Simulation summary

formula & functional & remark & result \\
\hline
amorphous Se$_{36}$Si$_{27}$Te$_{37}$ & r2SCAN & a learned potential made the glass & static dielectric constant 9.21 \\
amorphous Si–C–N–H (27 at.% Si, 29 at.% C, 16 at.% N and 28 at.% H, density 2.484 g/cm³) & r2SCAN & a learned potential made the glass & static dielectric constant 8.49 \\
amorphous As$_{29}$Ge$_{19}$Se$_{41}$Si$_{11}$ & r2SCAN & a learned potential made the glass & static dielectric constant 11.5 \\
amorphous Nb$_{0.39}$La$_{0.35}$Al$_{0.26}$O$_{1.89}$ & r2SCAN with HSE06's shift & a learned potential made the glass & calculated Tauc gap 4.67 eV; refractive index at 633 nm 2.030 \\
amorphous Si–C–H (27 at.% Si, 45 at.% C and 28 at.% H, density 2.353 g/cm³) & r2SCAN+rVV10 & a learned potential made the glass & Young's modulus 193 GPa; mean bond length 1.843 Å; formation energy 0.129 eV/atom; pressure -0.67 GPa \\
amorphous In$_{0.42}$Sn$_{0.27}$Ge$_{0.18}$Zr$_{0.13}$O$_{1.79}$ & r2SCAN with HSE06's shift & a learned potential made the glass & calculated Tauc gap 2.88 eV; refractive index at 633 nm 2.039 \\
amorphous Hf$_{0.36}$Sc$_{0.26}$Zr$_{0.23}$Al$_{0.15}$O$_{1.795}$ & r2SCAN+rVV10 & a learned potential made the glass & density 6.427 g/cm³; Young's modulus 145 GPa; mean coordination of the cations 6.04; mean bond length 2.081 Å; formation energy -3.66 eV/atom \\
amorphous Si$_{0.59}$Zn$_{0.32}$Ge$_{0.09}$O$_{1.68}$ & r2SCAN with HSE06's shift & a learned potential made the glass & calculated Tauc gap 4.53 eV; refractive index at 633 nm 1.582 \\